{"formula": "Ru2NbGa", "sg": "P4/mmm", "xc": "r2SCAN", "mean interband ε2 from 800 to 2500 nm": 17}
{"formula": "Ba2PdGa4Ge3", "sg": "P-4m2", "xc": "r2SCAN", "mean interband ε2 from 800 to 2500 nm": 37}
{"formula": "NbAuZnAl", "sg": "Pmmm", "xc": "r2SCAN", "mean interband ε2 from 800 to 2500 nm": 20}
{"formula": "Zr3NbC4", "sg": "R-3m", "xc": "r2SCAN", "mean interband ε2 from 800 to 2500 nm": 17}
{"formula": "Ni4Pt3", "sg": "Immm", "xc": "r2SCAN", "mean interband ε2 from 800 to 2500 nm": 48}
{"formula": "Sr3Au2P4", "sg": "C2/m", "xc": "r2SCAN", "mean interband ε2 from 800 to 2500 nm": 11}
{"formula": "MgCoSi", "sg": "Pnma", "xc": "r2SCAN", "mean interband ε2 from 800 to 2500 nm": 32}
{"formula": "HfAgIn", "sg": "Cmcm", "xc": "r2SCAN", "mean interband ε2 from 800 to 2500 nm": 29}
{"formula": "ZrTiGa", "sg": "P63/mmc", "xc": "r2SCAN", "mean interband ε2 from 800 to 2500 nm": 26}
{"formula": "Pd5Ga3", "sg": "Pbam", "xc": "r2SCAN", "mean interband ε2 from 800 to 2500 nm": 49}
{"formula": "Sc2Ru2Ga", "sg": "Immm", "xc": "r2SCAN", "mean interband ε2 from 800 to 2500 nm": 35}
{"formula": "ordered Zr0.5Ti0.5Te2", "sg": "P2/m", "xc": "r²SCAN+rVV10", "mean interband ε2 from 800 to 2500 nm": 19}